1. CaBa₂C₆O₆N₆ (space group R3̄, #148), missing O atom: r2SCAN with HSE06 band edges (remark: further charges may be stable) number of unpaired electrons per defect of charge +2 0.00, number of unpaired electrons per defect of charge +1 1, number of unpaired electrons per defect of charge 0 0.00, number of unpaired electrons per defect of charge -1 1, number of unpaired electrons per defect of charge -2 0.00